At the PET-OMat-S (machine-learned potential) level, hexagonal Sc3In (space group P63/mmc) shows a min. optical phonon freq. at Γ (imag. as negative) of 98.47 1/cm.

According to GGA-PBEsol, Th2N2Se (space group P-3m1) has an atomic volume of 19.7 Å^3/atom.